Calculated properties

[r2SCAN] BaIn2SnO6 in R-3, on the lattice of SrIn2SnO6: mean electron mass = 0.35 electron masses
[PBEsol] orthorhombic In2Fe in No. 70 (remark: not the ground state): energy of formation = 0.3 eV per atom
[PBEsol] orthorhombic AgSbTe2 in No. 38: lattice constant a = 4.225 Å, lattice constant b = 5.925 Å, lattice constant c = 8.497 Å, density = 7.570 g/cm³, mean distance to the nearest neighbour = 2.866 Å, shortest distance from Ag to another atom = 2.816 Å [experimental value: AgSbTe2 (Fm-3m): density = 7.12 g/cm³ (X-ray density)]
[r2SCAN] tetragonal GaCo2Ir2Mn2Si in No. 115: density of states within about 0.2 eV of the Fermi level = 0.330 states/eV per atom, spin polarisation near the Fermi level = 73.15 %, largest spin moment on one atom = 3.472 μB
[LDA] tetragonal NbTiN in No. 129: density of states within about 0.2 eV of the Fermi level = 0.540 states/eV per atom
[HSE06] Sn3GeO8 in Immm, -0.8% biaxial strain in the (001) plane: computed smallest direct gap = 3.166 eV, median energy of the optical transitions = 11.74 eV, energy relative to the unstrained cell = 3.019 meV/atom, mean in-plane stress, positive in tension = -5.061 GPa
[HSEsol] orthorhombic CuIrWNb in No. 25: density of states within about 0.2 eV of the Fermi level = 0.471 states/eV per atom, mean Fermi velocity = 5.395 10⁵ m/s
[vdW-DF2] rhombohedral Ir3Sc4 in No. 166, uniaxial strain ∥ [11-20]: -0.5%: density of states within about 0.2 eV of the Fermi level = 0.554 states/eV per atom
[r2SCAN] tetragonal Cu2PbBaSe2F2 in No. 99: mean electron mass = 0.27 electron masses
[PBEsol] tetragonal Al4Au3La2Ge in No. 115, uniaxial strain ∥ [100]: -1%: volume = 20 Å³ per atom
[TM] β-GaAgO2, under biaxial strain of +0.5% in the (100) plane: mean electron mass = 0.21 electron masses
[r2SCAN] tetragonal Ga4AuAg2Sr in No. 139, uniaxial strain ∥ [001]: +2.4%: volume = 21 Å³ per atom